With EAM (force field), we obtain for CoPt2Ni8 (C2/m) (+0.5% biaxial strain in the (010) plane) an energy relative to the unstrained cell of 0.314 meV/atom and a mean in-plane stress, positive in tension of 0.878 GPa.
Calculations on Cd5S3Te2 (#44) ((010)-plane biaxial strain: -0.75%) with r2SCAN yield an energy relative to the unstrained cell of 0.971 meV/atom and a mean in-plane stress, positive in tension of -0.585 GPa.
With PBEsol, we obtain for Ta2NbSbO10 (#6) ((010)-plane biaxial strain: +1.5%) an energy relative to the unstrained cell of 3.078 meV/atom and a mean in-plane stress, positive in tension of 2.331 GPa.
With r2SCAN, we obtain for K2PbCd2Te4 (#12) (-1% uniaxial deformation along [100]) an energy relative to the unstrained cell of 0.514 meV/atom and a uniaxial stress, positive in tension of -0.393 GPa.
With HSE06, we obtain for Ti4AlN3 (#194) (sheared by +5.4% between the [1-100] and [11-20] axes) an energy relative to the unstrained cell of 16.74 meV/atom and a shear stress of 8.364 GPa.
Calculations on wurtzite-stannite Cu2ZnSiSe4 ((010)-plane biaxial strain: +1%) with SevenNet-0 (machine-learned potential) yield an energy relative to the unstrained cell of 1.153 meV/atom and a mean in-plane stress, positive in tension of 0.851 GPa.
With r2SCAN+rVV10, we obtain for rutile SnO2 (P42/mnm) (+1.6% uniaxial strain along [110]) an energy relative to the unstrained cell of 3.428 meV/atom and a uniaxial stress, positive in tension of 5.648 GPa.
With PBEsol, we obtain for Rb3SbF6 (#146) ((0001)-plane biaxial strain: +1%) an energy relative to the unstrained cell of 0.502 meV/atom and a mean in-plane stress, positive in tension of 0.565 GPa.
With rigid-ion Morse (force field), we obtain for CaSc2O4 (#62) (+3% uniaxial deformation along [010]) an energy relative to the unstrained cell of 8.857 meV/atom and a uniaxial stress, positive in tension of 7.884 GPa.
Calculations on Ir3Si (I4/mcm) (+4.5% biaxial strain in the (001) plane) with PET-OMAD-S (machine-learned potential) yield an energy relative to the unstrained cell of 67.94 meV/atom and a mean in-plane stress, positive in tension of 15.13 GPa.
With MEAM (force field), we obtain for V11Co (#71) (uniaxial [001] strain of +2.4%, laterally clamped) an energy relative to the unstrained cell of 5.225 meV/atom and a uniaxial stress, positive in tension of 5.065 GPa.
Calculations on YCu2Sn2 (P4/nmm) (-2% biaxial strain in the (001) plane) with HSE12s (remark: doubtful) yield an energy relative to the unstrained cell of 6.669 meV/atom.
With r2SCAN, we obtain for Sc4Au3Cu (#123) ((001)-plane biaxial strain: +1.5%, cell clamped out of plane) (remark: doubtful) an energy relative to the unstrained cell of 6.022 meV/atom.
Calculations on CsRbK2Sr4Bi4 (I4mm) (-1.6% biaxial strain in the (001) plane) with PET-OMAD-S+D3(BJ) (machine-learned potential) yield an energy relative to the unstrained cell of 1.860 meV/atom and a mean in-plane stress, positive in tension of -0.416 GPa.
Calculations on Cu4ZnHgGe2S2Se6 (#8) ((001)-plane biaxial strain: +1.5%) with r2SCAN yield an energy relative to the unstrained cell of 3.369 meV/atom and a mean in-plane stress, positive in tension of 1.721 GPa.
Calculations on rutile RuO2 ((110)-plane biaxial strain: +1%) with PET-OMAD-S (machine-learned potential) yield an energy relative to the unstrained cell of 4.194 meV/atom and a mean in-plane stress, positive in tension of 6.473 GPa.
Calculations on C8H10N2O6 (#1) (-2.4% uniaxial deformation along [100]) with PET-MAD-S 1.6+D3(BJ) (machine-learned potential) yield an energy relative to the unstrained cell of 0.306 meV/atom and a uniaxial stress, positive in tension of -0.387 GPa.
Calculations on LiZn2GaS4 (#121) ((100)-plane biaxial strain: -2.4%, cell clamped out of plane) with MACE-MPA-0+D3(BJ) (machine-learned potential) yield an energy relative to the unstrained cell of 10.74 meV/atom and a mean in-plane stress, positive in tension of -3.887 GPa.
Calculations on In8AlGaAs10 (Cm) (-2% uniaxial strain along [010]) with r2SCAN yield an energy relative to the unstrained cell of 3.060 meV/atom and a uniaxial stress, positive in tension of -1.795 GPa.
Calculations on Mo3Sb7 (#229) (+1% uniaxial deformation along [001]) with PET-OMat-S (machine-learned potential) yield an energy relative to the unstrained cell of 0.914 meV/atom and a uniaxial stress, positive in tension of 1.247 GPa.
Calculations on Pd2AuAgSn4 (#164) (+1.5% uniaxial deformation along [0001]) with HSE12 (remark: doubtful) yield an energy relative to the unstrained cell of 1.745 meV/atom.
Calculations on ilmenite-type ZnTiO3 (-1% uniaxial deformation along [0001]) with rigid-ion Morse (force field) yield an energy relative to the unstrained cell of 0.816 meV/atom and a uniaxial stress, positive in tension of -2.564 GPa.
With PET-OMat-S (machine-learned potential), we obtain for LuNbSe4 (C2/c) (+1% biaxial strain in the (001) plane, other dimensions held) an energy relative to the unstrained cell of 1.666 meV/atom and a mean in-plane stress, positive in tension of 1.074 GPa.
With MACE-MPA-0 (machine-learned potential), we obtain for HfTi3CN2 (P1) (-2.4% uniaxial strain along [100], other dimensions held) an energy relative to the unstrained cell of 7.438 meV/atom and a uniaxial stress, positive in tension of -8.708 GPa.